Relaxed structures from a DFT study of B on Ga's site at the perfect screw dislocation in GaAs (F-43m)

They can include metastable forms and reference structures, such as a clean host or a free molecule. Learned potentials proposed many of the starting structures, and made any amorphous part.

The defect in the dipole's cell (As288BGa287, charge -2), relaxed in r2SCAN:
576
Lattice="21.2493 -19.6576 2.0034 20.655 19.6576 -2.0062 0 0 16.0337" pbc="T T T"
Ga 30.108 10.228 -0.97
As 27.775 9.468 -0.759
Ga 13.838 6.901 -0.677
As 13.838 9.354 -0.746
As 25.465 6.181 -0.564
Ga 16.156 10.181 -0.596
Ga 23.128 10.257 -0.568
As 16.152 12.633 -0.556
Ga 25.433 13.551 -0.591
As 18.513 6.122 -0.502
Ga 20.826 6.961 -0.486
As 20.813 9.417 -0.527
As 23.116 12.714 -0.504
Ga 18.461 13.475 -0.471
Ga 18.545 3.669 -0.357
As 18.437 15.927 -0.318
Ga 20.733 16.782 -0.29
Ga 23.259 0.432 -0.042
Ga 40.727 0.396 0.028
As 20.65 19.231 -0.018
Ga 5.787 0.483 0.118
As 25.754 -3.592 0.38
Ga 14.124 -2.955 0.384
As 5.685 2.924 0.388
Ga 28.097 -2.732 0.482
Ga 35.974 3.598 0.45
As 33.664 2.743 0.634
Ga 8 3.703 0.621
As 11.854 -3.883 0.695
As 8.007 6.169 0.732
As 30.401 -6.944 0.827
Ga 11.811 -6.3 0.776
Ga 31.288 6.932 0.902
As 10.332 9.415 0.979
As 31.291 9.396 0.98
As 9.46 -6.972 1.121
Ga 10.328 6.955 1.06
Ga 32.723 -6.166 1.156
As 32.718 -3.715 1.192
Ga 28.949 3.791 1.245
As 28.948 6.219 1.176
Ga 12.661 10.204 1.21
As 12.726 2.788 1.332
Ga 26.621 10.267 1.294
As 15.016 6.096 1.375
Ga 24.308 6.993 1.45
As 17.324 9.38 1.427
As 24.298 9.451 1.421
As 26.619 12.732 1.366
Ga 14.971 13.464 1.429
Ga 7.04 -2.77 1.532
Ga 15.031 3.638 1.522
As 21.994 6.152 1.527
Ga 17.334 6.925 1.477
Ga 19.638 10.217 1.477
As 19.624 12.671 1.53
Ga 21.933 13.513 1.525
As 4.741 -3.645 1.589
Ga 35.026 -2.922 1.568
As 26.662 2.906 1.578
As 10.712 -0.568 1.663
As 19.715 2.848 1.683
Ga 22.022 3.694 1.669
As 21.896 15.966 1.686
As 34.893 -0.495 1.944
Ga 12.946 0.372 1.92
As 17.51 -0.453 2.028
As 24.455 -0.378 1.974
Ga 37.201 0.35 2.008
Ga 2.272 0.435 2.012
Ga 19.808 0.4 1.977
Ga 26.778 0.443 1.978
Ga 30.476 0.643 2.035
As 6.957 -0.333 2.101
As 19.999 -16.811 2.305
Ga 22.3 -15.956 2.314
As 22.22 -3.68 2.282
Ga 17.574 -2.905 2.275
Ga 24.531 -2.82 2.327
As 22.279 -13.5 2.449
As 19.929 -6.985 2.44
Ga 22.243 -6.133 2.441
As 15.271 -3.755 2.405
As 37.15 2.795 2.408
Ga 4.527 3.735 2.41
Ga 17.616 -12.749 2.498
Ga 24.589 -12.658 2.517
As 17.618 -10.288 2.546
As 24.59 -10.201 2.545
Ga 19.932 -9.442 2.492
Ga 15.279 -6.21 2.54
As 15.303 -13.592 2.601
As 26.907 -6.9 2.595
As 29.267 -3.622 2.589
Ga 10.612 -2.916 2.615
Ga 26.902 -9.35 2.671
As 9.174 3.016 2.723
Ga 12.962 -9.489 2.762
As 12.969 -7.035 2.775
Ga 29.231 -6.072 2.764
Ga 32.46 3.636 2.76
As 32.476 6.1 2.841
Ga 30.115 10.227 3.04
Ga 9.075 0.611 3.071
As 30.146 2.873 3.112
As 11.521 6.117 3.134
As 33.904 -7.004 3.198
Ga 8.29 -6.106 3.191
Ga 31.595 -2.83 3.16
Ga 11.523 3.65 3.229
Ga 13.839 6.931 3.334
Ga 27.804 6.957 3.259
As 13.827 9.392 3.264
As 27.793 9.427 3.26
As 8.315 -3.633 3.365
As 25.473 6.179 3.444
Ga 16.149 10.2 3.412
Ga 23.123 10.249 3.442
As 16.136 12.653 3.45
Ga 25.428 13.542 3.409
As 18.505 6.112 3.504
Ga 20.82 6.954 3.52
As 20.809 9.41 3.479
As 23.113 12.706 3.501
Ga 18.447 13.487 3.54
As 36.2 -3.746 3.574
As 16.219 2.812 3.586
Ga 25.501 3.723 3.571
Ga 38.499 -2.907 3.7
Ga 3.54 -2.837 3.653
As 23.194 2.88 3.688
Ga 18.534 3.655 3.65
As 18.414 15.941 3.692
Ga 20.714 16.789 3.723
As 31.426 -0.547 3.878
As 28.102 -0.265 3.944
As 38.426 -0.458 3.969
As 3.382 -0.396 3.998
As 20.997 -0.422 3.99
Ga 16.269 0.372 3.969
Ga 23.297 0.427 3.956
Ga 40.717 0.394 4.016
As 20.625 19.238 4.004
As 13.938 -0.483 4.071
Ga 33.704 0.267 4.058
Ga 5.649 0.441 4.081
As 23.474 -16.772 4.294
Ga 18.801 -16.011 4.341
As 18.746 -3.726 4.29
Ga 21.051 -2.872 4.257
Ga 18.765 -6.181 4.438
As 25.723 -3.632 4.381
Ga 14.079 -2.929 4.39
Ga 28.019 -2.686 4.429
As 5.706 2.91 4.398
As 18.79 -13.551 4.481
As 25.76 -13.468 4.528
Ga 21.102 -12.702 4.461
As 21.101 -10.244 4.499
Ga 23.416 -9.395 4.532
As 16.455 -7.024 4.529
As 23.414 -6.94 4.471
Ga 35.928 3.595 4.476
Ga 16.454 -9.48 4.568
Ga 25.731 -6.082 4.557
Ga 14.14 -12.771 4.654
Ga 28.073 -12.639 4.696
As 14.144 -10.316 4.717
As 28.077 -10.186 4.699
As 11.745 -3.668 4.68
As 33.631 2.732 4.658
Ga 7.994 3.841 4.68
As 30.41 -6.934 4.836
Ga 11.759 -6.157 4.776
As 7.986 6.264 4.754
Ga 30.402 -9.386 4.927
Ga 31.282 6.902 4.915
As 10.336 9.433 4.985
As 31.285 9.374 4.987
As 9.452 -6.961 5.136
Ga 10.331 6.975 5.065
Ga 32.746 -6.184 5.181
As 32.745 -3.766 5.219
As 28.982 6.051 5.198
Ga 12.658 10.225 5.24
Ga 28.994 3.537 5.31
Ga 26.614 10.266 5.287
As 12.72 2.737 5.369
As 15.011 6.08 5.378
As 17.322 9.377 5.429
As 24.296 9.441 5.427
As 26.605 12.724 5.37
Ga 7.059 -2.812 5.505
Ga 15.029 3.614 5.537
As 21.992 6.148 5.53
Ga 17.329 6.919 5.483
Ga 24.307 6.982 5.456
Ga 19.637 10.217 5.482
As 19.626 12.674 5.531
Ga 14.969 13.468 5.452
Ga 21.938 13.518 5.529
As 4.745 -3.66 5.588
Ga 35.026 -2.921 5.589
As 26.642 2.871 5.576
Ga 9.039 0.559 5.678
As 19.715 2.846 5.685
Ga 22.023 3.691 5.668
As 21.906 15.974 5.685
Ga 26.76 0.41 5.834
Ga 19.801 0.395 5.939
As 17.511 -0.463 5.967
As 35.009 -0.491 5.988
As 6.83 -0.389 6.03
As 24.437 -0.394 6.005
Ga 37.27 0.348 6.02
Ga 12.854 0.33 6.134
Ga 2.264 0.436 6.057
As 19.992 -16.814 6.307
Ga 22.294 -15.963 6.317
As 22.212 -3.689 6.298
Ga 17.566 -2.912 6.266
Ga 24.523 -2.835 6.325
As 15.264 -3.764 6.384
As 37.164 2.795 6.405
Ga 4.523 3.732 6.391
As 22.281 -13.506 6.454
Ga 17.61 -12.75 6.511
Ga 24.592 -12.657 6.526
Ga 19.929 -9.445 6.505
As 19.924 -6.988 6.455
Ga 15.275 -6.22 6.535
Ga 22.237 -6.142 6.452
As 15.3 -13.592 6.622
As 17.616 -10.288 6.56
As 24.591 -10.202 6.551
As 26.913 -6.908 6.598
As 29.255 -3.597 6.567
Ga 12.955 -9.497 6.738
Ga 26.91 -9.364 6.675
As 12.958 -7.038 6.723
As 9.168 2.875 6.654
Ga 29.233 -6.048 6.765
Ga 10.61 -3.017 6.827
Ga 32.415 3.581 6.802
As 32.456 6.067 6.862
As 31.684 -0.431 7.042
Ga 30.109 10.216 7.042
As 10.697 -0.59 7.085
As 11.506 6.112 7.134
As 33.897 -6.98 7.247
Ga 8.27 -6.117 7.208
Ga 31.583 -2.83 7.159
Ga 11.479 3.649 7.202
Ga 27.796 6.962 7.211
As 27.785 9.424 7.242
As 30.117 2.783 7.349
Ga 13.836 6.909 7.336
As 13.835 9.365 7.264
As 8.273 -3.657 7.402
As 25.475 6.161 7.444
Ga 16.153 10.187 7.419
Ga 23.129 10.255 7.445
Ga 25.435 13.546 7.419
As 18.515 6.119 7.51
Ga 20.828 6.958 7.526
As 20.814 9.415 7.485
As 16.148 12.64 7.455
As 23.117 12.713 7.508
Ga 18.456 13.479 7.546
As 36.194 -3.743 7.602
As 16.244 2.814 7.599
Ga 25.503 3.701 7.588
Ga 38.49 -2.903 7.725
Ga 3.555 -2.829 7.653
As 23.185 2.878 7.692
Ga 18.546 3.666 7.656
As 18.43 15.933 7.694
Ga 20.728 16.784 7.726
Ga 23.229 0.426 7.948
As 38.411 -0.456 8.018
As 3.478 -0.384 8.011
As 20.931 -0.425 7.996
As 27.802 -0.386 7.991
Ga 16.44 0.377 7.97
Ga 40.696 0.395 8.045
As 20.64 19.234 7.993
As 14.194 -0.505 8.057
Ga 33.725 0.269 8.066
Ga 5.782 0.483 8.133
As 23.466 -16.769 8.305
Ga 18.804 -16.004 8.346
As 18.723 -3.724 8.297
Ga 21.028 -2.874 8.261
Ga 18.749 -6.18 8.447
As 25.7 -3.658 8.394
Ga 14.125 -2.957 8.399
As 5.684 2.924 8.404
As 18.797 -13.547 8.488
As 25.761 -13.469 8.539
Ga 21.106 -12.703 8.466
As 21.104 -10.247 8.506
Ga 23.417 -9.402 8.541
As 16.437 -7.02 8.54
As 23.41 -6.95 8.48
Ga 28.016 -2.798 8.463
Ga 30.043 0.448 8.497
Ga 35.959 3.605 8.47
Ga 16.439 -9.48 8.577
Ga 25.726 -6.105 8.561
Ga 7.999 3.703 8.637
Ga 14.116 -12.766 8.664
Ga 28.069 -12.62 8.74
As 14.12 -10.297 8.726
As 28.077 -10.171 8.725
As 11.855 -3.886 8.71
As 33.671 2.735 8.668
As 8.007 6.169 8.748
As 30.408 -6.921 8.842
Ga 11.81 -6.304 8.791
Ga 30.408 -9.382 8.94
Ga 31.29 6.937 8.92
As 10.335 9.413 8.993
As 31.291 9.401 9
As 9.46 -6.981 9.135
Ga 10.328 6.953 9.075
Ga 32.717 -6.113 9.218
As 28.943 6.239 9.222
Ga 12.665 10.195 9.23
As 32.695 -3.645 9.291
As 12.727 2.785 9.346
Ga 28.957 3.813 9.278
Ga 26.627 10.252 9.294
As 15.019 6.091 9.383
As 17.327 9.376 9.438
As 24.301 9.444 9.431
As 26.621 12.722 9.373
Ga 7.041 -2.772 9.545
Ga 15.033 3.634 9.534
As 21.998 6.148 9.539
Ga 17.336 6.921 9.489
Ga 24.314 6.986 9.456
Ga 19.64 10.214 9.489
As 19.628 12.669 9.54
Ga 14.983 13.45 9.455
Ga 21.937 13.511 9.537
As 4.742 -3.648 9.6
Ga 35.02 -2.928 9.62
As 26.665 2.898 9.596
As 10.715 -0.57 9.679
As 19.716 2.846 9.698
Ga 22.023 3.69 9.679
As 21.901 15.965 9.696
Ga 12.95 0.37 9.935
Ga 26.609 0.425 9.922
As 17.51 -0.454 10.046
As 34.944 -0.492 10.031
As 24.337 -0.399 10.009
Ga 2.266 0.436 10.026
Ga 19.808 0.399 9.996
As 6.957 -0.335 10.113
Ga 37.235 0.369 10.066
As 19.993 -16.81 10.316
Ga 22.295 -15.956 10.329
As 22.196 -3.693 10.302
Ga 17.575 -2.906 10.293
Ga 24.501 -2.84 10.332
As 15.272 -3.754 10.422
As 37.167 2.814 10.42
Ga 4.527 3.733 10.426
As 22.278 -13.501 10.464
Ga 17.618 -12.746 10.515
Ga 24.589 -12.658 10.534
Ga 19.93 -9.445 10.509
As 19.921 -6.989 10.458
Ga 22.232 -6.144 10.457
As 15.308 -13.584 10.619
As 17.617 -10.286 10.563
As 24.592 -10.201 10.561
As 26.912 -6.896 10.613
Ga 15.279 -6.209 10.558
As 29.262 -3.606 10.61
Ga 10.613 -2.918 10.631
Ga 26.906 -9.349 10.691
As 9.173 3.013 10.738
Ga 12.963 -9.484 10.78
As 12.969 -7.032 10.793
Ga 29.244 -6.071 10.788
Ga 32.48 3.637 10.764
As 32.472 6.104 10.866
Ga 29.974 0.629 10.994
Ga 9.076 0.608 11.084
As 11.522 6.111 11.148
Ga 30.114 10.235 11.056
As 33.916 -7.013 11.222
Ga 8.291 -6.11 11.203
Ga 11.523 3.645 11.244
Ga 31.561 -2.864 11.347
As 30.122 3.037 11.266
Ga 13.845 6.914 11.347
Ga 27.788 6.991 11.284
As 13.839 9.369 11.273
As 27.786 9.452 11.282
As 8.315 -3.636 11.379
Ga 16.158 10.185 11.428
Ga 25.43 13.539 11.418
As 18.507 6.11 11.519
As 25.468 6.183 11.461
Ga 20.822 6.952 11.533
As 20.811 9.409 11.492
Ga 23.126 10.247 11.453
As 16.154 12.637 11.466
As 23.115 12.704 11.514
As 36.22 -3.759 11.601
As 16.219 2.811 11.602
Ga 25.491 3.727 11.577
Ga 18.462 13.477 11.555
Ga 38.515 -2.909 11.725
Ga 3.545 -2.838 11.664
As 23.187 2.885 11.707
Ga 18.534 3.654 11.667
As 18.436 15.931 11.705
Ga 20.732 16.786 11.738
As 27.873 -0.319 11.938
As 38.455 -0.459 12.008
As 3.384 -0.397 12.008
As 20.979 -0.422 12.028
Ga 16.27 0.372 11.988
Ga 23.268 0.436 12.009
Ga 40.741 0.397 12.044
As 20.648 19.235 12.023
As 13.94 -0.482 12.089
Ga 33.859 0.345 12.124
Ga 5.651 0.439 12.092
As 23.473 -16.771 12.309
As 18.743 -3.725 12.312
Ga 21.047 -2.872 12.282
Ga 18.817 -16.001 12.357
As 25.689 -3.634 12.401
Ga 14.08 -2.928 12.408
As 31.602 -0.536 12.375
As 5.705 2.908 12.413
As 18.797 -13.543 12.498
As 25.759 -13.47 12.545
Ga 21.107 -12.698 12.479
As 21.103 -10.24 12.516
Ga 23.418 -9.395 12.549
As 16.454 -7.022 12.548
As 23.411 -6.939 12.488
Ga 18.764 -6.18 12.458
Ga 27.992 -2.755 12.451
Ga 35.975 3.62 12.488
Ga 16.455 -9.478 12.585
Ga 25.727 -6.089 12.571
Ga 14.139 -12.767 12.666
Ga 28.072 -12.644 12.714
As 14.145 -10.312 12.735
As 28.077 -10.191 12.718
As 11.746 -3.666 12.698
As 33.671 2.771 12.671
Ga 7.993 3.836 12.695
Ga 11.759 -6.153 12.793
As 7.985 6.257 12.771
Ga 30.405 -9.405 12.945
As 30.413 -6.951 12.857
Ga 31.278 6.926 12.932
As 10.339 9.416 13.002
As 31.287 9.391 13.008
Ga 10.332 6.962 13.081
As 9.452 -6.954 13.154
Ga 32.757 -6.246 13.217
As 32.779 -3.818 13.293
As 28.958 6.151 13.259
Ga 12.671 10.179 13.252
Ga 26.606 10.284 13.308
As 12.72 2.737 13.386
Ga 28.961 3.676 13.352
As 15.013 6.075 13.397
As 17.326 9.371 13.448
As 24.293 9.446 13.445
As 26.601 12.737 13.389
Ga 7.06 -2.813 13.519
As 21.988 6.153 13.549
Ga 17.332 6.914 13.501
Ga 24.3 6.988 13.473
Ga 19.642 10.212 13.499
As 19.634 12.669 13.549
Ga 14.987 13.443 13.465
Ga 21.944 13.514 13.545
As 4.748 -3.662 13.6
Ga 35.065 -2.955 13.621
As 26.637 2.929 13.601
Ga 15.03 3.611 13.555
Ga 9.038 0.557 13.692
As 19.713 2.848 13.705
Ga 22.019 3.698 13.689
As 21.914 15.97 13.703
Ga 26.785 0.494 13.944
As 17.507 -0.46 13.993
As 35.076 -0.513 14.018
As 6.83 -0.39 14.044
As 24.472 -0.369 14.041
Ga 19.795 0.398 13.975
Ga 2.282 0.436 14.073
Ga 37.333 0.362 14.068
Ga 12.852 0.331 14.151
As 20.004 -16.81 14.324
Ga 22.303 -15.961 14.335
As 22.222 -3.675 14.321
Ga 17.565 -2.909 14.288
As 15.264 -3.762 14.404
Ga 24.532 -2.812 14.364
As 37.186 2.804 14.423
Ga 4.526 3.731 14.409
As 22.284 -13.504 14.472
Ga 17.622 -12.74 14.528
Ga 24.594 -12.658 14.545
Ga 19.935 -9.436 14.523
As 19.932 -6.979 14.473
Ga 22.246 -6.129 14.473
As 15.309 -13.577 14.637
As 17.622 -10.28 14.578
As 24.589 -10.203 14.569
As 26.902 -6.916 14.615
Ga 15.276 -6.217 14.554
As 29.206 -3.641 14.583
Ga 26.907 -9.373 14.694
As 12.959 -7.032 14.741
As 9.168 2.873 14.671
Ga 12.958 -9.49 14.756
Ga 29.224 -6.097 14.789
Ga 10.61 -3.015 14.845
Ga 32.402 3.553 14.799
As 32.433 6.045 14.871
As 31.499 -0.452 15.026
As 10.696 -0.589 15.102
Ga 8.269 -6.112 15.226
Ga 31.514 -2.936 15.17
Ga 11.478 3.646 15.22
As 11.506 6.109 15.154
As 33.925 -7.037 15.256
As 30.076 2.695 15.321
Ga 27.77 7.022 15.254
As 8.272 -3.653 15.42
As 36.227 -3.768 15.62
As 16.243 2.817 15.62
Ga 25.488 3.723 15.619
Ga 38.519 -2.915 15.736
Ga 3.561 -2.831 15.669
As 23.18 2.884 15.713
As 38.454 -0.47 16.042
As 3.486 -0.386 16.03
As 20.952 -0.418 16.021
As 28.057 -0.24 15.99
Ga 33.749 0.33 15.959
Ga 16.433 0.381 15.991
B 29.982 0.646 15.953
As 14.189 -0.503 16.076
As 23.471 -16.77 16.324
As 18.728 -3.722 16.316
Ga 21.035 -2.868 16.286
Ga 18.829 -15.997 16.366
As 18.806 -13.54 16.505
Ga 21.115 -12.693 16.484
As 21.114 -10.234 16.524
As 23.433 -6.922 16.497
Ga 18.751 -6.179 16.465
As 25.761 -13.471 16.557
Ga 16.436 -9.486 16.595
Ga 23.429 -9.382 16.559
As 16.437 -7.024 16.557
Ga 25.754 -6.061 16.581
Ga 14.107 -12.784 16.679
As 14.114 -10.309 16.742
As 28.074 -10.179 16.742
Ga 28.068 -12.626 16.757
Ga 30.407 -9.4 16.955
